Simulation summary

PET-OMAD-S (machine-learned potential) predicts that Mg2BeHgZn2Te6 (C2) has a formation energy from the elements of -0.47 eV per atom.
DFT-HSE06 gives Li2Al2SeTe3 (P3m1) (on the lattice of In2Al2SeTe3) a calculated bandgap energy of 0.21 eV.
DFT-r2SCAN predicts that AgAuAl2Se4 (I-4) has an effective mass of electrons of 0.13 m_e.
SCAN+rVV10 predicts that RbK2CuSe2 (I4/mmm) has a photon energy at which the absorption coefficient reaches 10 μm⁻¹ of 3.407 eV, a reflectance at 589 nm of 12.16 %, a real refractive index (589 nm) of 2.071, a k (589 nm) of 0.013, a real refractive index (193 nm) of 1.580 and a k (193 nm) of 1.044.
OFR2 gives BaLiIn3 (I-4m2) (lattice fixed to that of BaZnIn3) an electronic density of states near the Fermi level (within about 0.2 eV) of 0.429 states/eV per atom.
DFT-r2SCAN predicts that NaAg3Li2Sb2 (P3m1) has a formation energy from the elements of -0.30 eV per atom.
DFT-PBEsol gives PdPtIn2 (Immm) a V/N of 17.3 Å³ per atom.
AM05 predicts that Y3HfAl8 (P3m1) has an electronic density of states near the Fermi level (within about 0.4 eV) of 0.512 states/eV per atom.
DFT-r2SCAN gives BaPbF2Br2 (P4mm) an effective mass of electrons of 0.42 m_e.
DFT (LDA) predicts that Sr2AgZn (Fm-3m) has a K0 of 36 GPa.
DFT-PBEsol predicts that Cs2CuAuBr6 (I4/mmm) has a directional harmonic mean hole mass ⟨1/mh*⟩⁻¹ of 0.262 m_e, a G_Hill of 8.47 GPa, an aggregate Young's modulus Y (VRH) of 21.59 GPa, a stiffness matrix element C11 of 31.51 GPa and a stiffness matrix element C12 of 14.64 GPa.
r2SCAN+D3(BJ) predicts that VMoNbS6 (Cm) (+1% biaxial strain in the (001) plane) has a longest Nb–neighbour distance in the first coordination sphere of 2.467 Å and a strain component in the direction normal to (001) of -0.381 %.
DFT-PBEsol gives Sr2Ir3Au (R-3m) a V/N of 19.2 Å³ per atom.
PET-OMat-S (machine-learned potential) gives Mn4Zn3GaSi4 (Amm2) a V/N of 14.1 Å³ per atom.
DFT-HSE06 predicts that Ba3Mg3Sb2AsH3 (R3) (remark: doubtful: it includes the strain energy of another functional's geometry) has a BaMgAsH–BaMgSbH mixing energy (P3m1 endmembers as reference) of 2.055 meV/atom.
DFT-HSE06 gives Al2PSb (P3m1) a calculated bandgap energy of 0.93 eV.